LAK on r2SCAN geometries gives a Zn atom (bonded to 4 O; 3.28 Å from the defect) at an O vacancy (charge 0; the missing O was bonded to 1 In and 2 Ga; nearest metals Ga at 1.7 Å, In at 2.0 Å, Ga at 2.1 Å, Ga at 3.0 Å and Zn at 3.3 Å) in melt-quenched amorphous InGaZnO4 (quench rate 270 K/ps) (remark: such values missed their lab check; a learned potential made the glass) a quadrupole coupling C_Q of ⁶⁷Zn of 28.7 MHz.